Simulation summary

We ran r2SCAN+rVV10 on Sr6PdN (C2/m) and found that its elastic constant (C46) is -2.8 GPa. When HoWO4Br (P-1) is calculated with r2SCAN, the elastic constant (C44) is 15.4 GPa, the elastic constant (C55) is 27.0 GPa, the elastic constant (C66) is 17.9 GPa, the elastic constant (C14) is -1.7 GPa, the elastic constant (C15) is 4.9 GPa and the elastic constant (C16) is 4.9 GPa.